Computed values

r²SCAN+rVV10 predicts that tantalum-site iridium (3-fold site) in Ba5Ta4O15 in P-3m1 (1 in 4) has a total spin moment per cell of 2 μ_B. r2SCAN gives lanthanum-site cerium (site 2 of 2) in SrLa2SnO6 in R3 (1 in 8) a total spin moment per cell of 1 μ_B and a largest local spin magnetic moment μ_spin of 0.940 μ_B.